crystal; method; O2 dissociation barrier [eV]; O2 dissociative adsorption energy [eV]; work function before O2 arrives [eV]
O2 on a monolayer of Rh on Ru(0001), with oxygen at 3/4 ML; HSE06 (our DFT code); 2.88; -1.19; 6.78
O₂ on Pt(111) covered by a single atomic layer of Pd (no coadsorbates); BEEF-vdW (VASP, free layers: 2, k points: 12, layers: 4); 0.16; -1.86; 5.33
O₂ on clean Ti(0001); BEEF-vdW (VASP, free layers: 3, layers: 6); 0.00; -11.53; 4.52
O2 on Pt(111) at +2% strain, with oxygen at 3/4 ML; HSE06 (our DFT code); 2.34; 0.75; 6.67
O2 on a monolayer of Pd on Ru(0001), with oxygen at 1/4 ML; r²SCAN (VASP, free layers: 2, k points: 12, layers: 5); 1.05; -0.13; 5.94
O₂ on clean Ir(111); the mean of r²SCAN and BEEF-vdW; 0.00; -3.11; 5.63
O₂ on an O-precovered Mo monolayer on W(110) (3/4 ML O); BEEF-vdW (VASP); 0.00; -6.19; 6.37
O₂/V(110) system at 1/4 ML O precoverage; r²SCAN (our DFT code); 0.00; -10.36; 4.67